Computed values

Li2SbAsO4F4 in P-1 | G0W0 with spin-orbit coupling | calculated band-gap energy 5.55 eV
TcN in Pm-3m, no. 221, (100) surface | r²SCAN | surface energy 1.65 J m-2
Cd(OH)Cl in P63mc | G0W0 from r²SCAN (with r²SCAN's spin-orbit coupling added) | calculated lowest direct G₀W₀ quasiparticle gap including SOC 4.92 eV | calculated direct QP gap minus fundamental QP gap (G_0W_0, SOC included) 0.00 eV
Ti12Si17As7 in Amm2, no. 38 | r²SCAN | compression modulus 135 GPa
Ta4Se9 in Cm | r²SCAN+rVV10 | heat of formation -0.76 eV atom⁻¹
Sc2WAl3 in P4332, no. 212 | r²SCAN | compression modulus 101 GPa
SrTaCN in P4/nmm | r²SCAN+rVV10 | atomic volume 16.0 Å³/atom
Li4Ba6Sr6Ag2Sc6Hf3O24Te6 in Immm, no. 71 | r²SCAN | heat of formation -2.98 eV atom⁻¹
Ti6Al2O in Fm-3m, no. 225 | r²SCAN | atomic volume 15.0 Å³/atom
SrB5C2N2H3 in Cm, no. 8 | HSE | atomic volume 9.5 Å³/atom
MnFeCo2Ni2GaGe in P-4m2, no. 115 | r²SCAN | E_compound − E_competing phases 38 meV atom⁻¹ | cohesive energy (E_coh) 4.44 eV atom⁻¹ | Fermi-level density of states 0.45 per eV per atom
stannite Cu2HgSiTe4 | HSEsol | calculated Eg (direct) 0.90 eV | crystallographic density Dx 6.61 g cm⁻³ | E_compound − E_competing phases -20 meV atom⁻¹ [expt.: density 6.551 g/cm³ (stannite, 300 K, X-ray)]